Compound	Case	Theory	Remark	Result
a-In–Ga–Zn–O with cation ratio In:Ga:Zn = 2:1:1	13 O atoms (those within 4 Å of the defect) at an O vacancy (charge 0; the missing O was bonded to 3 In and 1 Zn; nearest metals Zn at 1.8 Å, In at 1.9 Å, In at 2.1 Å, In at 2.2 Å and In at 3.6 Å)	DFT-r2SCAN	not checked against measurements; a learned potential made the glass; includes a lasting rearrangement of the glass	mean initial-state ΔE<sub>B</sub>(O 1s) relative to the same atoms with no defect -0.11 eV
amorphous indium gallium oxide with an atomic In:Ga ratio of 2:1	12 O atoms (those within 4 Å of the defect) at interstitial H (charge -1; as H on metal; nearest metals Ga at 1.8 Å, In at 1.8 Å, In at 2.9 Å, Ga at 3.0 Å and Ga at 3.3 Å)	DFT-r2SCAN	not checked against measurements; a learned potential made the glass; usually not the lowest form at this charge; without the cell's charged background, about 0.2 eV higher per unit of positive charge	mean initial-state ΔE<sub>B</sub>(O 1s) relative to the same atoms with no defect -0.01 eV
a-In–Ga–Zn–O with cation ratio In:Ga:Zn = 4:2:3	14 O atoms (those within 4 Å of the defect) at an O vacancy holding one H (charge -1; as H on metal; the missing O was bonded to 3 In; nearest metals In at 1.4 Å, In at 2.1 Å, In at 2.3 Å, Zn at 2.9 Å and Zn at 3.3 Å)	DFT-r2SCAN	not checked against measurements; a learned potential made the glass; it may ionize in a larger cell; metals trap two of the electrons, and in HSE06 such forms are almost never as stable as charge +1; without the cell's charged background, about 0.2 eV higher per unit of positive charge	mean initial-state ΔE<sub>B</sub>(O 1s) relative to the same atoms with no defect -0.12 eV
HfO<sub>2</sub>/SiO<sub>2</sub>/Si(110)	model's 2 O atoms bonded to two Hf and one Si in the amorphous SiO2 on the channel's upper face in a stack	PBEsol on HSE06 geometries	atoms' shifts narrowly missed their lab check; one small model of the interface	mean initial-state O 1s chemical shift referenced to the average binding energy in the interior of the amorphous SiO<sub>2</sub> on the upper channel surface -0.11 eV; lowest O 1s binding energy shift in the initial-state approximation with respect to the average line position within the amorphous SiO<sub>2</sub> on top of the channel -0.32 eV; maximum initial-state O 1s core-level shift relative to the mean line inside the amorphous SiO<sub>2</sub> on the upper face of the channel 0.10 eV
all-amorphous SiO<sub>2</sub>-on-InGaZnO<sub>4</sub> stack	model's 5 O atoms bonded to two Ga and one Zn in the amorphous InGaZnO4 in a stack	PBEsol on HSE06 geometries	atoms' shifts narrowly missed their lab check; one small model of the interface	mean O 1s chemical shift (initial state) from the average binding energy in the bulk-like region of the amorphous InGaZnO<sub>4</sub> 0.28 eV; lowest initial-state O 1s BE shift with respect to the average line position inside the a-InGaZnO<sub>4</sub> -0.06 eV; highest initial-state O 1s CLS from the average line in the interior of the amorphous InGaZnO<sub>4</sub> 0.84 eV
a-In–Ga–Zn–O with cation ratio In:Ga:Zn = 10:1:1	10 O atoms (those within 4 Å of the defect) at an O vacancy (charge +2; the missing O was bonded to 2 In, 1 Ga and 1 Zn; nearest metals Zn at 1.9 Å, In at 2.3 Å, In at 2.5 Å, Ga at 2.5 Å and Ga at 3.6 Å)	DFT-r2SCAN	not checked against measurements; a learned potential made the glass; without the cell's charged background, about 0.2 eV higher per unit of positive charge	mean initial-state ΔE<sub>B</sub>(O 1s) relative to the same atoms with no defect 0.28 eV
amorphous InGaZnO4	11 O atoms (those within 4 Å of the defect) at an O vacancy (charge 0; the missing O was bonded to 2 Ga and 1 Zn; nearest metals Ga at 1.1 Å, Zn at 2.1 Å, Ga at 2.8 Å, Ga at 3.0 Å and Ga at 3.2 Å)	DFT-r2SCAN	not checked against measurements; a learned potential made the glass	mean initial-state ΔE<sub>B</sub>(O 1s) relative to the same atoms with no defect 0.03 eV
amorphous In-Ga-Zn oxide (In:Ga:Zn = 1:1:4)	11 O atoms (those within 4 Å of the defect) at an O vacancy holding one H (charge -1; as H on metal; the missing O was bonded to 1 In, 1 Ga and 1 Zn; nearest metals Ga at 2.0 Å, In at 2.1 Å, Zn at 2.4 Å, In at 3.2 Å and Zn at 3.5 Å)	DFT-r2SCAN	not checked against measurements; a learned potential made the glass; it may ionize in a larger cell; metals trap two of the electrons, and in HSE06 such forms are almost never as stable as charge +1; without the cell's charged background, about 0.2 eV higher per unit of positive charge	mean initial-state ΔE<sub>B</sub>(O 1s) relative to the same atoms with no defect -0.02 eV
a-In–Ga–Zn–O with cation ratio In:Ga:Zn = 3:1:1	12 non-hydroxyl O atoms (those within 4 Å of the defect) at interstitial H (charge -1; as a hydroxyl; nearest metals In at 2.4 Å, In at 2.5 Å, In at 2.9 Å, Ga at 2.9 Å and Ga at 3.3 Å)	DFT-r2SCAN	not checked against measurements; a learned potential made the glass; metals trap two of the electrons, and in HSE06 such forms are almost never as stable as charge +1; without the cell's charged background, about 0.2 eV higher per unit of positive charge	mean initial-state ΔE<sub>B</sub>(O 1s) relative to the same atoms with no defect -0.07 eV
W(001)/Hf<sub>0.5</sub>Zr<sub>0.5</sub>O<sub>2</sub> (orthorhombic)/W(001) + 6.0 O/nm²	model's 2 O atoms bonded to one Hf and one W in the orthorhombic Hf0.5Zr0.5O2 in a stack	PBEsol on r2SCAN geometries	atoms' shifts narrowly missed their lab check; one small model of the interface; the stack has a lower, rebuilt form; the shift's zero is unsure by a few tenths of an eV	mean initial-state O 1s binding-energy shift (relative to the mean line 3 to 5.5 Å from the metal in the orthorhombic Hf0.5Zr0.5O2) -0.08 eV; lowest initial-state O 1s binding-energy shift (relative to the mean line 3 to 5.5 Å from the metal in the orthorhombic Hf0.5Zr0.5O2) -0.20 eV; highest initial-state O 1s binding-energy shift (relative to the mean line 3 to 5.5 Å from the metal in the orthorhombic Hf0.5Zr0.5O2) 0.03 eV
monoclinic HfO2(001) between TiN(111) electrodes	model's 58 O atoms bonded to three Hf in the monoclinic HfO2(001) in a stack	PBEsol on r2SCAN geometries	atoms' shifts narrowly missed their lab check; one small model of the interface; the shift's zero is unsure by a few tenths of an eV	average oxygen 1s binding-energy shift without final-state effects, measured from the mean line position in monoclinic HfO<sub>2</sub>(001) at a distance of 3 to 5.5 Å from the metal -0.28 eV; min. initial-state O 1s BE shift vs. the mean line in m-HfO<sub>2</sub>(001) at 3–5.5 Å from the metal -0.60 eV; highest O 1s binding energy shift excluding final-state effects, measured from the average line 3 to 5.5 Å away from the metal in monoclinic HfO<sub>2</sub>(001) 0.01 eV
amorphous Ga2O3	13 non-hydroxyl O atoms (those within 4 Å of the defect) at interstitial H (charge -1; as a hydroxyl; nearest metals Ga at 2.5 Å, Ga at 2.6 Å, Ga at 2.6 Å, Ga at 2.7 Å and Ga at 3.0 Å)	DFT-r2SCAN	not checked against measurements; a learned potential made the glass; metals trap two of the electrons, and in HSE06 such forms are almost never as stable as charge +1; without the cell's charged background, about 0.2 eV higher per unit of positive charge	mean initial-state ΔE<sub>B</sub>(O 1s) relative to the same atoms with no defect -0.27 eV
a-In–Ga–Zn–O with cation ratio In:Ga:Zn = 2:3:1	12 non-hydroxyl O atoms (those within 4 Å of the defect) at interstitial H (charge -1; as a hydroxyl; nearest metals Zn at 2.5 Å, Ga at 2.5 Å, Ga at 2.6 Å, Ga at 2.8 Å and Ga at 3.2 Å)	DFT-r2SCAN	not checked against measurements; a learned potential made the glass; metals trap two of the electrons, and in HSE06 such forms are almost never as stable as charge +1; without the cell's charged background, about 0.2 eV higher per unit of positive charge	mean initial-state ΔE<sub>B</sub>(O 1s) relative to the same atoms with no defect -0.01 eV
SiO<sub>2</sub> on the (001) surface of relaxed Si<sub>0.75</sub>Ge<sub>0.25</sub>	model's 72 O atoms bonded to two Si in the amorphous SiO2 in a stack	PBEsol on HSE06 geometries	atoms' shifts narrowly missed their lab check; one small model of the interface; the alloy is an ordered stand-in	mean O 1s chemical shift (initial state) from the average binding energy in the bulk-like region of the amorphous SiO<sub>2</sub> -0.03 eV; lowest initial-state O 1s BE shift with respect to the average line position inside the a-SiO<sub>2</sub> -0.32 eV; highest initial-state O 1s CLS from the average line in the interior of the amorphous SiO<sub>2</sub> 0.25 eV
a-In–Ga–Zn–O with cation ratio In:Ga:Zn = 1:1:2	13 O atoms (those within 4 Å of the defect) at interstitial H (charge -1; as H on metal; nearest metals Zn at 1.5 Å, In at 2.0 Å, In at 3.3 Å, Zn at 3.6 Å and In at 3.7 Å)	DFT-r2SCAN	not checked against measurements; a learned potential made the glass; usually not the lowest form at this charge; includes a lasting rearrangement of the glass; without the cell's charged background, about 0.2 eV higher per unit of positive charge	mean initial-state ΔE<sub>B</sub>(O 1s) relative to the same atoms with no defect -0.14 eV
a-In–Ga–Zn–O with cation ratio In:Ga:Zn = 3:1:2	11 non-hydroxyl O atoms (those within 4 Å of the defect) at interstitial H (charge -1; as a hydroxyl; nearest metals Zn at 2.5 Å, Ga at 2.6 Å, Zn at 2.6 Å, Zn at 2.6 Å and In at 2.7 Å)	DFT-r2SCAN	not checked against measurements; a learned potential made the glass; it may ionize in a larger cell; metals trap two of the electrons, and in HSE06 such forms are almost never as stable as charge +1; includes a lasting rearrangement of the glass; without the cell's charged background, about 0.2 eV higher per unit of positive charge	mean initial-state ΔE<sub>B</sub>(O 1s) relative to the same atoms with no defect -0.19 eV